compound & symmetry & functional & heat of formation [eV/atom] \\
\hline
YAg4In & F-43m & r2SCAN meta-GGA & -0.25 \\
CrMn2GaN & P4/mmm & r2SCAN meta-GGA & -0.39 \\
BiMg₂RhO₆ & R3 & r2SCAN meta-GGA & -1.75 \\
YMnNi₄ & Cmmm & r2SCAN meta-GGA & -0.32 \\